## Sc4Pd2AuIn (space group R-3m), (11-20) surface, 11.8 Å film
r2SCAN+SOC results
density of states within about 0.2 eV of the Fermi level: 0.672 states/eV per atom

## monoclinic Al3Zn3AsP2S3 (space group Cm)
DFT (PBEsol) results
hole mass (harmonic mean over directions): 0.331 m_e
shear modulus (Hill average): 39.22 GPa
Young's modulus (Hill average): 100.9 GPa
highest zone-centre vibration of the computed cell: 454.5 cm⁻¹
energy of mixing from ZnAlAsS and ZnAlPS in the R3m structure: 0.184 meV/atom
Poisson's ratio (Hill average): 0.286

## Zr10Mo10B2C13 (space group P-1), close pair
DFT (PBEsol) results
density of states within about 0.4 eV of the Fermi level: 0.440 states/eV per atom

## Ti2Co2Ni2GaAl (space group P-4m2), neutral Co-on-Ga antisite, 32-atom cell, from the pure elements
PET-OMat-S (machine-learned potential) results
formation energy: 1.4 eV

## monoclinic ordered VW0.5Mo0.5Si4 (space group P2/m), tin substitutional on silicon (Sn_Si) (next to 1 Mo, 5 Si, 2 V and 2 W), 1 in every 16 substituted
PET-MAD-S 1.6 (machine-learned potential) results
substitution energy: 2.3 eV

## rhombohedral RuSrO3 (space group R-3m)
DFT-LDA results
density of states within about 0.4 eV of the Fermi level: 0.604 states/eV per atom

## Ca2Zn2Bi3 (space group P-1), In substituting for Bi (next to 1 Bi, 6 Ca and 1 Zn), 1 in 12
DFT-LDA results
substitution energy: 0.6 eV

## trigonal TeAsCl (space group P3m1)
r2SCAN+D3(BJ) results
hole mass (harmonic mean over directions): 0.852 m_e

## MnCoO4 (space group C2/m)
r2SCAN meta-GGA results
largest spin moment on one atom: 2.678 μB

## Na2CuAs (space group Cmcm)
r2SCAN meta-GGA results
calculated band gap: 0.9 eV

## hexagonal InAuMg (space group P-62m), neutral gold on the magnesium site (AuMg), pure-element reservoirs, 27-atom supercell
SCAN+rVV10 results
remark: doubtful: it includes the strain energy of another functional's geometry
formation energy: 1.1 eV

## TiO2-II (space group Pbcn), Ag substituting for Ti, 12.5% Ag
DFT (PBEsol) results
remark: doubtful: the moment doesn't fit the electron count, so bands are partly filled on this k-mesh
net spin moment of the cell: 0.653 μB
largest spin moment on one atom: 0.207 μB

## trigonal Pt2ZrS3Se3 (space group P3m1), tellurium substitutional on selenium (TeSe) (site 2 of 3), 1 in every 12 substituted
PET-OMat-S+D3(BJ) (machine-learned potential) results
substitution energy: 0.3 eV

## LaAgSeSO8 (space group P3m1)
ωB97X results
calculated band gap: 9.6 eV

## monoclinic CdCu2SiSe3Te (space group Cm)
PET-OMat-S (machine-learned potential) results
formation energy: -0.3 eV/atom

## MnTeMoO6, nitrogen substitutional on oxygen (NO) (3-fold site) in a sheet, 1 in every 24 substituted
DFT (PBEsol) results
remark: not the ground state; doubtful
ionization energy: 5.7 eV

## monoclinic Al7Ni5Ca (space group C2), silicon substitutional on aluminum (SiAl) (next to 6 Al and 4 Ni), 1 in every 14 substituted
HISS results
density of states within about 0.4 eV of the Fermi level: 0.296 states/eV per atom

## AuCuF6 (space group R-3)
LAK results
remark: doubtful: the gap is so narrow that the bands may be crossed or inverted
calculated smallest direct gap: 0.323 eV

## rhombohedral V7Ti (space group R-3m), neutral vanadium monovacancy (v_V) (next to 1 Ti and 7 V), 32-atom simulation cell, Ti-rich chemical potentials
r2SCAN meta-GGA results
formation energy: 2.0 eV

## tetragonal Ru4Y5Ca (space group P4/mmm), (101) slab, slab thickness = 10.0 Å
r2SCAN meta-GGA results
work function: 3.3 eV

## monoclinic TiNa2O3 (space group C2/c), (001) slab, slab thickness = 5.0 Å
HSE06 hybrid DFT results
electron affinity: 1.0 eV

## orthorhombic Cd2MgSeTe2 (space group Imm2), mercury substitutional on cadmium (HgCd) (next to 2 Se and 2 Te), 1 in every 10 substituted
M06-HF results
calculated widest gap near the Fermi level: 6.382 eV
calculated gap between filled and empty levels: 6.382 eV

## tetragonal Al2Se2Te (space group I4_1md), iodine substitutional on tellurium (ITe), 1 in every 8 substituted
WC results
calculated widest gap near the Fermi level: 1.618 eV
calculated gap between filled and empty levels: 0.247 eV

## Cs6Sn2BiSb5 (space group P1)
PET-MAD-S 1.6 (machine-learned potential) results
volume: 46 Å³/atom